Computed values

Crystal  Space group  Functional  Atomic volume [Å³/atom]
SrGa3Al4  P4/mmm  DFT-LDA  20
Cd5S3SeTe  R3m  r²SCAN+D3(BJ)-ATM  28